At the PBE0 level, ordered Hf0.125Zr0.875O2 (#119) shows an electronic band gap at the PBE0 level of 6.52 eV. At the PBE0 level, ordered Na0.5Li0.5N3 (#62) shows an electronic band gap at the PBE0 level of 5.88 eV. According to PBE0, MgAc2O4 (#139) has an electronic band gap at the PBE0 level of 4.62 eV. At the PBE0 level, Sr2ZrO4 (Pbca) shows an electronic band gap at the PBE0 level of 5.98 eV.